tetragonal intermetallic Sr2MgZnBi4 (I-4m2) / HISS (remark: doubtful: the k-points may have missed a band edge, or a crossing of bands) / computed smallest valence-to-conduction band gap at the same k-point 0.616 eV
monoclinic GePdSe4 (P2/m), 2D sheet, 1-layer-thick film / HSE12s / computed smallest valence-to-conduction band gap at the same k-point 1.179 eV
cubic intermetallic Ra2Sn (Fm-3m) / HSEsol / computed smallest valence-to-conduction band gap at the same k-point 0.488 eV
monoclinic Al3As3Ga3PSb2 (Cm) / GW (G0W0 from PBEsol) / computed smallest valence-to-conduction band gap at the same k-point 1.590 eV
orthorhombic calcium thiosilicate (Ca2SiS4) (Fddd), (010) surface, film 11.9 angstroms in thickness / HSE06 / computed smallest valence-to-conduction band gap at the same k-point 3.683 eV
TaMo3ReS10 (Cm) / HSE12s / computed smallest valence-to-conduction band gap at the same k-point 0.923 eV / hole effective mass (harmonic mean over directions) 1.213 mₑ
monoclinic Rb2CdZn2O4 (rubidium cadmium zinc oxide) (C2/m) / PBEsol / computed smallest valence-to-conduction band gap at the same k-point 1.204 eV
monoclinic O6SbScSr2 (P2_1/c) / HSE12s / computed smallest valence-to-conduction band gap at the same k-point 6.230 eV